Computed values

formula & space group & case & method & remark & only stable charge state [e] \\
\hline
tetragonal BaTiO3 & No. 99 & Sr dopant on a Ba site (SrBa) & r2SCAN with HSE06 band edges & the perfect host is probably unstable at 0 K; a further charge may be stable & 0.00 \\
galena (PbS) & Fm-3m & Cd on Pb's site & DD-RSH-CAM & this method missed its lab check & 0.00 \\